Simulation summary

| Crystal | Space group | Case | Theory | Remark | Isotropic ⁵¹V hyperfine coupling a [MHz] | Axial ⁵¹V hyperfine coupling b (A∥ = a + 2b) [MHz] |
|---|---|---|---|---|---|---|
| 3C-SiC | F-43m | vanadium (V, which isn't a vacancy) on Si's site, 3C polytype, charge -1, spin 1, about Td symmetry, nucleus: V with 4 C at 2.02 Å, part of the defect and with the most spin | r²SCAN on HSE06 geometries | transition-metal guests' couplings missed their lab check; the orbital term is left out, and may be large | -16.1 | 0.00 |